hydroxylated α-cristobalite SiO2(101) with 4.9 single silanols per nm², reaction Hf-O-H* + ZrCl4 → Hf-O-ZrCl3* + HCl (next cycle's ligand exchange; following O-H* + HfCl4 → O-HfCl3* + HCl and then O-HfCl3* + H2O → O-HfCl2(OH)* + HCl and then O-HfCl2(OH)* + H2O → O-HfCl(OH)2* + HCl and then O-HfCl(OH)2* + H2O → O-Hf(OH)3* + HCl; the grafted Hf is bonded to one O and one OH of the surface), surface supercell of 1.63 nm² by r²SCAN+rVV10 -> zero-point vibrational contribution to the energy of the activated complex, relative to the separated reactants -0.08 eV, change in zero-point energy from the separated reactants to the separated products -0.10 eV
hydrogenated amorphous silicon nitride (a-SiN:H, 20 at.% H, Si44N62H26 supercell), reaction Si-N + CH3OH → Si-OCH3 + H-N of one molecule with one Si-N bond, one representative bond, length 1.74 Å, reacting Si center with 1 H and 3 N neighbors, departing N with 3 Si at 111° and 126° relative to the bond by r²SCAN+rVV10 (remark: the glass is a bond-switching model; the attacked bond doesn't fully break) -> zero-point energy correction to the transition-state energy relative to the free gas and the empty glass 0.03 eV, ZPE-corrected minus uncorrected reaction energy (both measured from the free gas and the empty glass) 0.16 eV